Simulation summary

Q: What does time-dependent LDA give for tetragonal SrSiP<sub>2</sub> (I-42d, No. 122)?
A: The energy of the dominant peak in the electron energy-loss spectrum from time-dependent DFT is 15.3 eV.

Task: estimate the time-dependent LDA result for trigonal Li<sub>2</sub>VCl<sub>6</sub> (P-31m, No. 162).
Answer: energy of the dominant peak in the electron energy-loss spectrum from time-dependent DFT 22.8 eV

Task: estimate the time-dependent LDA result for tetragonal MgIr<sub>2</sub>B<sub>2</sub> (P4/nmm, No. 129).
Answer: energy of the dominant peak in the electron energy-loss spectrum from time-dependent DFT 24.7 eV

Task: estimate the time-dependent LDA result for CsMgBr3 (Pm-3m).
Answer: energy of the dominant peak in the electron energy-loss spectrum from time-dependent DFT 19.8 eV